DFT results

With PET-OMAD-S (machine-learned potential), we obtain for BaAl4 (I4/mmm) (+0.75% biaxial strain in the (001) plane) a strain-induced change in total energy of 0.765 meV/atom and a ⟨σ∥⟩ (tension positive) of 0.737 GPa.
With PET-MAD-S 1.6 (machine-learned potential), we obtain for Al5Ga3N8 (C222) (-0.75% uniaxial strain along [100]) a volume of 8.6 Å³ per atom.
Calculations on monoclinic Co4Ge (C2/c, no. 15) (spins ferromagnetic) with r²SCAN yield a net spin moment of 1.28 Bohr magnetons per atom.
Calculations on trigonal Mo2CsScO8 (P-3m1, no. 164) with HSE yield an electron band mass of 1.11 m₀.